Simulation summary

Task: estimate the r2SCAN on HSE06 geometries result for a carbon–carbon defect pair (C<sub>N</sub>–C<sub>N</sub>) in sinoite (disilicon dinitride oxide) (0 charge state, S = 1, near-C1 symmetry) (remark: such values missed their lab check; not corrected for spin contamination).
Answer: D<sub>SS</sub> 3132 MHz and magnitude of the transverse zero-field splitting from dipolar spin-spin coupling alone 499 MHz